DFT results

Formula & Symmetry & System & Method & Result \\
\hline
Hf2Zr2Mn6InGa & R-3m, no. 166 & - & r²SCAN & ρ_calc 8.41 g/cc; decomposition energy (negative if stable) 63 meV/atom; cohesive energy of the solid 4.29 eV atom⁻¹; density of states at the Fermi level 0.75 per eV per atom \\
Tc-Ru compound TcRu3 & P63/mmc, no. 194 & (0001) slab & r²SCAN & vacuum work function 4.82 eV \\
iron hafnium zirconium nitride (FeHf2ZrN5) & Cm, no. 8 & - & r²SCAN & magnetization M 0.00 μB per atom \\
Nb2VS4 & Pmma & - & r2SCAN+rVV10 & formation energy per atom -1.28 eV atom⁻¹ \\
Cu2GaBS4 & I-42m, no. 121 & - & r2SCAN+rVV10 & shear modulus 49 GPa; Young's modulus E 127 GPa \\
Mo2S5 & C2/m & - & r2SCAN+rVV10 & formation energy per atom -0.83 eV atom⁻¹ \\
calcium nitride (Ca3N2) & Pnma, no. 62 & - & a fit to the RPA's screening (on r2SCAN's bands) & screening parameter μ 1.33 Å⁻¹ \\
Sn2GeO4 & Pbam, no. 55 & - & r2SCAN+rVV10 & magnetization M 0.00 μB per atom \\